Compound  System  Theory  Remark  d(Zn–O) between the attacked and leaving atoms [Å]  Internuclear distance r between the attacked zinc and the oxygen of the attacking molecule [Å]  Distance of the transferred hydrogen atom from the molecule's oxygen atom [Å]  O(leaving)–H(transferred) distance [Å]
amorphous Zn2SiO4  reaction Zn-O + H2O → Zn-OH + H-O of one molecule with one Zn-O bond, at one 1.93 Å bond picked for a low transition state, with the attacked Zn bonded to 4 O, and the leaving O to 1 Si and 2 Zn at angles of 107° and 117° to the bond, at the transition state  r2SCAN+rVV10  a learned potential made the glass; other bonds change too; the attacked bond doesn't fully break  1.97  2.49  1.67  0.99